We ran r²SCAN+rVV10 on an isolated Cu adatom on Al(111) and found that its d_min(adatom–Al) at the saddle point of the lowest-energy hopping path is 2.33 Å, its z_TS − z_top(clean) for the lowest-barrier hop is 1.60 Å and its magnitude of the adatom's Hirshfeld spin moment at the transition state of the lowest-barrier hop is 0.00 μ_B.

When a single Ru adatom on Cu(100) with Al in a quarter of its top layer is calculated with r²SCAN+rVV10 (remark: the added element's arrangement is assumed), the d_min(adatom–Al) at the saddle point of the lowest-energy hopping path is 2.34 Å, the z_TS − z_top(clean) for the lowest-barrier hop is 1.75 Å, the net atomic charge from Bader analysis at the saddle of the easiest hop is -0.52 e and the magnitude of the adatom's Hirshfeld spin moment at the transition state of the lowest-barrier hop is 2.10 μ_B.

When an adsorbed Al monomer on two Al monolayers grown pseudomorphically on Ru(0001) is calculated with r²SCAN+rVV10 (remark: the adatom is metastable, as it's lower once it enters or rearranges the surface; the added element's arrangement is assumed), the d(ad–Al), shortest, most stable site is 2.71 Å, the height above the topmost atom of the clean surface at the most stable adsorption site is 2.17 Å and the absolute Hirshfeld spin moment of the adatom at its most stable site is 0.00 μ_B.

When a single Ir adatom on Ir(111) with Al in a quarter of its top layer is calculated with r²SCAN+rVV10 (remark: the added element's arrangement is assumed), the d(ad–Al), shortest, most stable site is 2.38 Å, the height above the topmost atom of the clean surface at the most stable adsorption site is 1.62 Å, the atoms-in-molecules (AIM) charge at the lowest-energy site is -0.62 e and the absolute Hirshfeld spin moment of the adatom at its most stable site is 0.55 μ_B.